DFT-HSE06 run on V_O–S complex near the a-HfO2/a-InGaZn4O7 interface, 0.2 Å into the amorphous HfO2 from interface 1 (remark: one site in one model; shallow levels aren't counted; the passivant doesn't stay bonded at the defect; the defect moves or rebonds away from this site; includes a wider rearrangement of the stack; a more oxidized form may be more stable; its depth differs with its charge) finished: stable charge with the Fermi level at the VBM of amorphous InGaZn4O7 = 6 e